Simulation summary

| Compound | System | Theory | Remark | Result |
|---|---|---|---|---|
| low-density amorphous InGaZnO4 (5.53 g/cm³) | Zn atom (bonded to 5 O; to 4 O without the defect; 2.41 Å from the defect) at interstitial H (charge -1; as a hydroxyl; nearest metals Zn at 2.4 Å, Ga at 2.5 Å, In at 2.5 Å, In at 2.8 Å and Ga at 3.2 Å) | DFT (r2SCAN) | not checked against measurements; a learned potential made the glass; metals trap two of the electrons, and in HSE06 such forms are almost never as stable as charge +1; includes a lasting rearrangement of the glass; without the cell's charged background, about 0.2 eV higher per unit of positive charge; with the core hole its sign may differ | ΔEB(Zn 1s, initial state) with respect to the pristine-film Zn average -0.51 eV; initial-state zinc 1s core-electron binding energy minus that of the same atom without the defect -0.46 eV |
| amorphous 1:2:1 indium-gallium-zinc oxide | O atom (neighbours Ga at 1.86 Å (which has 4 O), Ga at 1.94 Å (5 O), Zn at 1.96 Å (4 O); 3.16 Å from the defect) at an O vacancy (charge +1; the missing O was bonded to 3 Ga; nearest metals Ga at 1.7 Å, Ga at 1.9 Å, Ga at 2.6 Å, Ga at 3.4 Å and Zn at 3.4 Å) | HSE06 on r2SCAN geometries | not checked against measurements; a learned potential made the glass; this form is never the stable one in HSE06 | ¹⁷O isotropic hfcc -34.0 MHz; smallest-magnitude principal component of the oxygen-17 hyperfine interaction -22.4 MHz; principal ¹⁷O HFCC (middle in magnitude) -22.5 MHz; largest-magnitude principal value of the ¹⁷O hyperfine tensor -57.1 MHz |
| gas-phase unimolecular decomposition of the SiCl3(OCH2CF3) cation to the SiCl3 cation and neutral OCH2CF3 | - | ωB97M-V//ωB97X-D3(BJ) | not checked against measurements | E_diss at 0 K 1.83 eV |
| Cl + Cs system (two neutral atoms in free space) | lowest state found, E(AB) − E(A) − E(B) | scalar-relativistic MP2 | not checked against measurements | two-body interaction energy at 0.4 Å separation 3019.7 eV; two-body interaction energy at 0.45 Å separation 2202.3 eV; two-body interaction energy at 0.5 Å separation 1656.9 eV; two-body interaction energy at 0.6 Å separation 972.6 eV; two-body interaction energy at 0.7 Å separation 590.4 eV; two-body interaction energy at 0.8 Å separation 383.7 eV |
| glassy Ga2O3 | O atom (neighbours Ga at 1.84 Å (which has 4 O), Ga at 1.86 Å (4 O), Ga at 1.91 Å (5 O)), pristine structure from quench run 1 | DFT (r2SCAN) | not checked against measurements; a learned potential made the glass | ΔEB(O 1s, initial state) with respect to the pristine-film O average -0.21 eV |
| Si(110)–SiO2 interface | O atom (bonded to 2 Si at 1.59 to 1.72 Å with an angle of 130°; 2.3 Å from the defect's centre; 1.2 Å into the amorphous SiO2 from the interface) at interstitial H (charge -1; 0.1 Å into the Si from the interface) in a stack | r2SCAN ΔSCF on HSE06 geometries | atoms' shifts narrowly missed their lab check; one small model of the interface | O 1s binding energy shift relative to the average inside the defect-free amorphous SiO2 -2.29 eV |
| Ge–Sn hydrolysis (cluster: GeH2(OH)-SnH3, model for: GeSn, reagent and solvent: water) | neat H₂O, direct path not via an adduct, 3 added explicit H₂O | ωB97M-V/SMD//B3LYP-D4 | this method missed its lab check; the change with temperature is unreliable | Gibbs free energy of activation ΔG‡ at 80 °C for the greatest climb from the reactants or any previously reached minimum 128.4 kJ mol⁻¹; base-10 logarithm of the per-bond Eyring rate (s⁻¹) in neat water at 80 °C -6.1; Gibbs free energy of activation ΔG‡ at 160 °C for the greatest climb from the reactants or any previously reached minimum 140.6 kJ mol⁻¹; base-10 logarithm of the per-bond Eyring rate (s⁻¹) in neat water at 160 °C -4.0 |
| amorphous In-Ga-Zn oxide (In:Ga:Zn = 4:1:1) | 19 O atoms (those within 4 Å of the defect) at an O vacancy holding one H (charge -1; as H on metal; the missing O was bonded to 3 In and 1 Zn; nearest metals Ga at 1.7 Å, In at 1.7 Å, In at 2.5 Å, In at 2.9 Å and Zn at 3.2 Å) | DFT (r2SCAN) | not checked against measurements; a learned potential made the glass; metals trap two of the electrons, and in HSE06 such forms are almost never as stable as charge +1; without the cell's charged background, about 0.2 eV higher per unit of positive charge | average initial-state O 1s core-level binding energy shift relative to the same atoms in the defect-free structure -0.06 eV |